As$_4$FeSi$_4$ (#1), arsenic-site tin (SnAs), Wyckoff site 1a, x = 0.33, y = 0.23, z = 0.77 | r2SCAN with HSE06 band edges | charge-state transition level (0/+) referenced to the VBM: 0.63 eV | charge-state transition level (0/+) under the CBM: 1.12 eV